DFT results

HSE06 hybrid DFT predicts that Ba₃NbCuAs₄ (P2₁/m, monoclinic) has a magnetization M of 0.0 Bohr magnetons per atom.